Computed values

- a single Mo adatom at a close-packed step, with Cu in every second site of its edge, of Mo(110): transition-state theory on RPBE with r2SCAN+rVV10's prefactor (remark: the same calculation in r2SCAN+rVV10 missed its lab check on barriers; the adatom is metastable, as it's lower once it enters or rearranges the surface; the added element's arrangement is assumed) jump rate per path parallel to the step at its foot, 25 °C 14 s⁻¹, jump rate per path parallel to the step at its foot, 100 °C 2700 s⁻¹, jump rate per path parallel to the step at its foot, 250 °C 1e+06 s⁻¹, jump rate per path parallel to the step at its foot, 400 °C 2.7e+07 s⁻¹
- a vacancy of S beside a vacancy of S across the layer in free-standing monolayer GeS (puckered): rev-vdW-DF2 (remark: its spin or shape changed in this method; such values missed their lab check) (+1/0) level relative to the valence band maximum 0.15 eV, (+1/0) level's depth below the conduction band minimum 1.50 eV, defect level ε(+1/0) with respect to the vacuum level -5.00 eV